DFT results

Q: What does DFT-r2SCAN give for PuPd (Pnma)?
A: The average QTAIM charge of Pu is 1.22 e and the average QTAIM charge of Pd is -1.22 e.

Task: estimate the DFT-r2SCAN result for Tl$_3$Sc$_3$HfS$_8$ (R-3m).
Answer: VBM-referenced center of mass of the occupied S 3p partial DOS -2.71 eV